DFT results

* PVO4 [I41/a]: PET-OMAD-S (machine-learned potential) arithmetic mean of the Voigt and Reuss shear moduli 70.15 GPa, Hill Young's modulus E_H 188.5 GPa, elastic tensor component C11 373.1 GPa, elastic tensor component C12 141.5 GPa, elastic tensor component C13 136.1 GPa, elastic tensor component C33 263.3 GPa